Ti_2 cluster on the clean TiN(100) surface, most stable isomer lying flat on the surface | r²SCAN+rVV10 | shortest Ti-Ti bond length in the cluster 2.43 Å | nearest-neighbour distance to surface N 1.92 Å | cluster net charge from Bader analysis 0.75 e | Hirshfeld net spin population N↑ − N↓ of the cluster 2.0 μB | metal–support adhesion energy of the whole cluster, with the free cluster held in its adsorbed shape (positive if bound) 5.28 eV
a 4-atom Ti cluster on bare cubic TaN(100), distorted, lowest heaped or upright form | GGA-PBEsol (remark: a soft, vacancy-free slab, unlike the real crystal) | shortest Ti-Ti bond length in the cluster 2.61 Å | nearest-neighbour distance to surface N 1.96 Å | cluster net charge from Bader analysis 1.62 e | Hirshfeld net spin population N↑ − N↓ of the cluster 4.3 μB | metal–support adhesion energy of the whole cluster, with the free cluster held in its adsorbed shape (positive if bound) 8.62 eV
3-atom Ti nanocluster on ML h-BN, lowest-energy 3D or upright configuration | r²SCAN+rVV10 | shortest Ti-Ti bond length in the cluster 2.23 Å | nearest-neighbour distance to surface B 2.19 Å | cluster net charge from Bader analysis 0.84 e | Hirshfeld net spin population N↑ − N↓ of the cluster 3.8 μB | metal–support adhesion energy of the whole cluster, with the free cluster held in its adsorbed shape (positive if bound) 1.45 eV
graphene-supported Ti_6 cluster, lowest-energy 3D or upright configuration | r²SCAN+rVV10 | shortest Ti-Ti bond length in the cluster 2.32 Å | nearest-neighbour distance to surface C 2.33 Å | cluster net charge from Bader analysis 2.58 e | Hirshfeld net spin population N↑ − N↓ of the cluster 5.8 μB | metal–support adhesion energy of the whole cluster, with the free cluster held in its adsorbed shape (positive if bound) 5.03 eV
Ti_3 cluster on the clean GaN(10-10) surface, most stable isomer lying flat on the surface | r²SCAN+rVV10 | shortest Ti-Ti bond length in the cluster 3.39 Å | nearest-neighbour distance to surface N 1.95 Å | cluster net charge from Bader analysis 3.87 e | Hirshfeld net spin population N↑ − N↓ of the cluster 3.9 μB | metal–support adhesion energy of the whole cluster, with the free cluster held in its adsorbed shape (positive if bound) 11.79 eV
Ti cluster with 6 atoms on Ir(111), lowest-energy 3D or upright configuration | r²SCAN+rVV10 | shortest Ti-Ti bond length in the cluster 2.56 Å | nearest-neighbour distance to surface Ir 2.33 Å | cluster net charge from Bader analysis 5.07 e | Hirshfeld net spin population N↑ − N↓ of the cluster 2.9 μB | metal–support adhesion energy of the whole cluster, with the free cluster held in its adsorbed shape (positive if bound) 23.14 eV
Ti cluster with 4 atoms on Al(111), lowest-energy 3D or upright configuration | r²SCAN+rVV10 | shortest Ti-Ti bond length in the cluster 2.57 Å | nearest-neighbour distance to surface Al 2.65 Å | Hirshfeld net spin population N↑ − N↓ of the cluster 2.6 μB | metal–support adhesion energy of the whole cluster, with the free cluster held in its adsorbed shape (positive if bound) 7.63 eV
a 3-atom Ti cluster on bare β-Mo2N(001), lowest flat-lying form | GGA-PBEsol | shortest Ti-Ti bond length in the cluster 2.72 Å | nearest-neighbour distance to surface N 1.95 Å | cluster net charge from Bader analysis 2.00 e | Hirshfeld net spin population N↑ − N↓ of the cluster 0.0 μB | metal–support adhesion energy of the whole cluster, with the free cluster held in its adsorbed shape (positive if bound) 11.46 eV
Ti_5 cluster on the clean TaC(100) surface, lowest-energy 3D or upright configuration | r²SCAN+rVV10 | shortest Ti-Ti bond length in the cluster 2.44 Å | nearest-neighbour distance to surface C 1.99 Å | cluster net charge from Bader analysis 2.40 e | Hirshfeld net spin population N↑ − N↓ of the cluster 0.1 μB | metal–support adhesion energy of the whole cluster, with the free cluster held in its adsorbed shape (positive if bound) 13.22 eV
Ti_3 on H-terminated Si(100)-(2×1), one H per dimer atom, putative global minimum, including any reaction with the surface | r²SCAN+rVV10 (remark: an atom lies within the surface; it reacts with the surface, and a lower structure may well be missing) | shortest Ti-Ti bond length in the cluster 2.61 Å | nearest-neighbour distance to surface H 1.80 Å | Hirshfeld net spin population N↑ − N↓ of the cluster 0.0 μB | metal–support adhesion energy of the whole cluster, with the free cluster held in its adsorbed shape (positive if bound) 9.39 eV
a 6-atom Ti cluster on Ru(0001), lowest heaped or upright form | r²SCAN+rVV10 | shortest Ti-Ti bond length in the cluster 2.56 Å | nearest-neighbour distance to surface Ru 2.31 Å | cluster net charge from Bader analysis 4.44 e | Hirshfeld net spin population N↑ − N↓ of the cluster 3.1 μB | metal–support adhesion energy of the whole cluster, with the free cluster held in its adsorbed shape (positive if bound) 21.23 eV
adsorbed Ti3 cluster on the basal plane of monolayer 1T-HfS2, most stable isomer lying flat on the surface | r²SCAN+rVV10 | shortest Ti-Ti bond length in the cluster 3.20 Å | nearest-neighbour distance to surface S 2.31 Å | cluster net charge from Bader analysis 3.31 e | Hirshfeld net spin population N↑ − N↓ of the cluster 2.7 μB | metal–support adhesion energy of the whole cluster, with the free cluster held in its adsorbed shape (positive if bound) 9.63 eV
Ti cluster with 3 atoms on Ta(110), most stable isomer lying flat on the surface | r²SCAN+rVV10 | shortest Ti-Ti bond length in the cluster 2.89 Å | nearest-neighbour distance to surface Ta 2.58 Å | cluster net charge from Bader analysis 1.39 e | Hirshfeld net spin population N↑ − N↓ of the cluster 1.3 μB | metal–support adhesion energy of the whole cluster, with the free cluster held in its adsorbed shape (positive if bound) 11.65 eV
a 2-atom Ti cluster on Ti(0001), lowest flat-lying form | GGA-PBEsol (remark: includes a change of the slab's own moment; the program warned about an electronic state; the slab's magnetism may be an artefact) | shortest Ti-Ti bond length in the cluster 2.69 Å | nearest-neighbour distance to surface Ti 2.48 Å | Hirshfeld net spin population N↑ − N↓ of the cluster 1.1 μB | metal–support adhesion energy of the whole cluster, with the free cluster held in its adsorbed shape (positive if bound) 7.99 eV
a 4-atom Ti cluster on bare TiC(100), lowest flat-lying form | r²SCAN+rVV10 | shortest Ti-Ti bond length in the cluster 2.62 Å | nearest-neighbour distance to surface C 2.06 Å | cluster net charge from Bader analysis 3.09 e | Hirshfeld net spin population N↑ − N↓ of the cluster 1.7 μB | metal–support adhesion energy of the whole cluster, with the free cluster held in its adsorbed shape (positive if bound) 11.06 eV
2-atom Ti cluster on α-cristobalite SiO2(101) at 4.9 F nm⁻², most stable isomer lying flat on the surface | r²SCAN+rVV10 (remark: the flat form isn't level) | shortest Ti-Ti bond length in the cluster 2.23 Å | nearest-neighbour distance to surface F 1.98 Å | cluster net charge from Bader analysis 1.30 e | Hirshfeld net spin population N↑ − N↓ of the cluster 1.9 μB | metal–support adhesion energy of the whole cluster, with the free cluster held in its adsorbed shape (positive if bound) 2.45 eV
2-atom titanium nucleus on clean WC(0001) (W-terminated), most stable isomer lying flat on the surface | r²SCAN+rVV10 | shortest Ti-Ti bond length in the cluster 3.11 Å | nearest-neighbour distance to surface W 2.57 Å | cluster net charge from Bader analysis 1.41 e | Hirshfeld net spin population N↑ − N↓ of the cluster 3.1 μB | metal–support adhesion energy of the whole cluster, with the free cluster held in its adsorbed shape (positive if bound) 8.25 eV
2-atom titanium cluster supported on the bare (10-10) surface of wurtzite ZnO, putative global minimum, including any reaction with the surface | r²SCAN+rVV10 (remark: may include a change of the surface itself; it reacts with the surface, and a lower structure may well be missing) | shortest Ti-Ti bond length in the cluster 2.95 Å | nearest-neighbour distance to surface O 1.78 Å | cluster net charge from Bader analysis 4.16 e | Hirshfeld net spin population N↑ − N↓ of the cluster 0.9 μB | metal–support adhesion energy of the whole cluster, with the free cluster held in its adsorbed shape (positive if bound) 13.22 eV
2-atom titanium nucleus on the clean α-Al2O3(0001) surface, most stable isomer lying flat on the surface | r²SCAN+rVV10 | shortest Ti-Ti bond length in the cluster 2.63 Å | nearest-neighbour distance to surface O 2.12 Å | cluster net charge from Bader analysis 2.03 e | Hirshfeld net spin population N↑ − N↓ of the cluster 3.4 μB | metal–support adhesion energy of the whole cluster, with the free cluster held in its adsorbed shape (positive if bound) 6.04 eV
titanium cluster (n = 5) on a monolayer MoS2 support, lowest-energy 3D or upright configuration | r²SCAN+rVV10 | shortest Ti-Ti bond length in the cluster 2.51 Å | nearest-neighbour distance to surface S 2.27 Å | cluster net charge from Bader analysis 3.51 e | Hirshfeld net spin population N↑ − N↓ of the cluster 0.9 μB | metal–support adhesion energy of the whole cluster, with the free cluster held in its adsorbed shape (positive if bound) 8.44 eV
titanium cluster (n = 4) on a monolayer WSe2 support, most stable isomer lying flat on the surface | r²SCAN+rVV10 | shortest Ti-Ti bond length in the cluster 2.67 Å | nearest-neighbour distance to surface Se 2.38 Å | cluster net charge from Bader analysis 2.98 e | Hirshfeld net spin population N↑ − N↓ of the cluster 3.1 μB | metal–support adhesion energy of the whole cluster, with the free cluster held in its adsorbed shape (positive if bound) 5.25 eV
a 6-atom Ti cluster on bare ZrN(100), lowest heaped or upright form | r²SCAN+rVV10 | shortest Ti-Ti bond length in the cluster 2.42 Å | nearest-neighbour distance to surface N 1.98 Å | cluster net charge from Bader analysis 1.43 e | Hirshfeld net spin population N↑ − N↓ of the cluster 2.7 μB | metal–support adhesion energy of the whole cluster, with the free cluster held in its adsorbed shape (positive if bound) 14.72 eV
Ti cluster with 6 atoms on Cu(111), lowest-energy 3D or upright configuration | r²SCAN+rVV10 (remark: its magnetic state differs between methods) | shortest Ti-Ti bond length in the cluster 2.43 Å | nearest-neighbour distance to surface Cu 2.44 Å | cluster net charge from Bader analysis 2.90 e | Hirshfeld net spin population N↑ − N↓ of the cluster 7.3 μB | metal–support adhesion energy of the whole cluster, with the free cluster held in its adsorbed shape (positive if bound) 11.66 eV